## the gas-phase dissociation GaCl2(StBu) → GaCl(StBu) + Cl
PBE0-D3(BJ)//ωB97X-D3(BJ) results
remark: not checked against measurements
D_0: 4.15 eV

## aqueous speciation reaction [Sb(OH)3] + C2H2O4 = [Sb(C2O4)(OH)(H2O)] + H2O, ligand, in any protonation state: oxalate
ωB97M-V/SMD//B3LYP-D4 with no outer waters results
remark: not checked against measurements, and ωB97M-V/SMD's mean absolute error on binding constants is 8.1 log units
log10 equilibrium constant (25 °C): 5.3
standard Gibbs free energy of reaction at 25 °C: -30.0 kJ mol⁻¹